Simulation summary

Calculations on a rutile TiO₂ supercell (8 formula units) with 1 Zr substituting for Ti ((001) film at 0% biaxial strain, space group C2/m, the ideal rutile cell's axes a ≤ b) with PBEsol on r2SCAN+rVV10 geometries (remark: this method missed its lab check) yield an electronic contribution to the permittivity along a of 6.83, a high-frequency dielectric constant along b of 6.83 and a high-frequency relative permittivity parallel to the c axis of 8.14.